the gas-phase reaction Ru(C6H6)(tmm) → Ru(tmm) + C6H6 (tmm: trimethylenemethane) was studied in RPBE//PBE0-D3(BJ) (remark: not checked against measurements), where its heat of reaction, ΔH, at 298 K equals 223.7 kJ mol⁻¹.
the gas-phase reaction InH3(NCMe) → InH3 + MeCN (NCMe: acetonitrile) was studied in CCSD(T)//PBE0-D3(BJ), where its BDE at 298 K equals 50.8 kJ mol⁻¹.
Within rev-vdW-DF2, Cu(acac)2 adsorbed on Al-terminated θ-CuAl2(001) precovered with 15.9 Al per nm² (1.83 nm² cell, acac: acetylacetonate) (remark: this method missed its lab check on clean surfaces; a bond is so stretched that an adsorbate may be little more than its pieces; an adsorbed state may be short-lived; it may split as it lands) is found to have an adsorption energy E_ads (negative = bound) of -4.30 eV and a ΔΔE_ads vs. clean surface (positive = weaker binding) of 0.12 eV.
Within HSE06 (relaxed in HSE06), Cl_O in amorphous In-Ga-Zn-O (In:Ga:Zn = 4:2:3) (O site originally coordinated by three In at 2.07, 2.10 and 2.17 Å, Fermi level at the CBM, relative to ½Cl2 and ½O2) (remark: a learned potential made the glass; not checked against measurements; one site in one model; the ion has left its site, so it's more like an interstitial near a neutral vacancy) is found to have an energy of formation for charge state -1 of 2.54 eV.
the aqueous conversion of [Ni(C4H4O6)(H2O)5] (octahedral, triplet, ligand bound by 1 carboxyl O, protonated at alcohol O ×2) to [Ni(C4H4O6)(H2O)4] (octahedral, triplet, ligand bound by 2 carboxyl O, protonated at alcohol O ×2) (balanced by liquid water; ligand, in any protonation state: L-tartrate) was studied in ωB97M-V/SMD//B3LYP-D4 with no outer waters (remark: not checked against measurements), where its standard Gibbs free energy change at 25 °C equals 6.2 kJ mol⁻¹.
Within HSE, aluminum-site carbon in α-aluminum oxide (neutral, off-center C, 1 unpaired electron) is found to have a C self-force constant along the softest principal axis of 15.2 eV/Å², a middle eigenvalue of the on-site force-constant matrix of C of 43.3 eV/Å² and an on-site spring constant k_max of carbon in the direction of greatest stiffness of 43.3 eV/Å².
Within rev-vdW-DF2, CHOH on Ru(0001) (remark: this method missed its lab check; some starts fell apart, so it may be short-lived) is found to have an energy of formation from CH4(g), H2O(g) and H2(g) of 1.15 eV.
Within HSE, an O vacancy in a sandwich of monoclinic HfO2(010) between Pt(111) electrodes (interface #1, 4.1 Å from the electrode's outermost atomic layer, in the monoclinic phase of HfO2, CN = 3 (Hf), 9.4×10¹³/cm²) (remark: one site in one model; the defect moves or rebonds away from this site; includes another atom's leaving its site; run without spin; not checked against measurements) is found to have an E^f at E_F of the metal electrode, vs. O2 molecules of 2.35 eV, a scavenging energy for moving this site's O to an interstitial site inside the electrode (negative = favourable) of 3.51 eV and a ΔE(O: this site → nearer interface), negative if favorable of 0.15 eV.
An O atom (bonded to 1 In and 2 Ga; 3.30 Å from the defect) at an O vacancy (charge 0; the missing O was bonded to 2 In and 1 Ga; nearest metals In at 1.9 Å, In at 1.9 Å, Ga at 3.0 Å, In at 3.1 Å and Ga at 3.5 Å) in amorphous InGaZnO4 was studied in HSE06 on r2SCAN geometries (remark: such values missed their lab check; a learned potential made the glass), where its ¹⁷O QCC (C_Q) equals 4.53 MHz.
A complex of a hydrogen interstitial and a hydrogen interstitial in m-hafnia (charge +1, spin 1/2, about C1 symmetry, nucleus: Hf with 7 O at 2.06 to 2.25 Å, 3.2 Å from the atom with the most spin) was studied in DD-PBE0 on HSE06 geometries (remark: this charge is never the stable one), where its ∫(ρ↑ − ρ↓) dV over the atom's Voronoi cell equals 0.153 electrons.
Within ωB97X-D3(BJ), the transition state for the gas-phase protolysis reaction GeH4 + HI → GeH3I + H2 (singlet reaction channel) is found to have an imaginary frequency magnitude of 906 cm-1, a length of the additional Ge-H bond between the two reactants of 1.93 Å, a Ge-H Mayer bond order (extra bond between the reactants) of 0.22 and a net charge of the first reactant fragment from Hirshfeld population analysis of 0.34 e.
gaseous TeMe(NCO) (name: (isocyanato)(methyl)tellurium) was studied in CCSD(T)//ωB97X-D3(BJ) (remark: not checked against measurements), where its first vertical ionization energy equals 8.33 eV, its adiabatic ionization potential equals 8.22 eV, its E(neutral) − E(anion) with both at the neutral equilibrium geometry equals 0.23 eV, its electron affinity E(optimized neutral) − E(optimized anion) equals 1.40 eV and its vertical detachment energy of the anion equals 2.68 eV.